With PBEsol, we obtain for adsorbed atomic O on the (111) surface of Co in Fm-3m (unreconstructed, with the B step (close-packed, with a triangular microfacet), on the vicinal (332) surface with terraces 11.3 Å wide, one O per 7.3 Å of step, with O at the step, bonded to 1 Co of the step's edge) (remark: not checked against measurements; on a coarse k-mesh; may be a saddle) an energy relative to the most stable step site of 1.48 eV.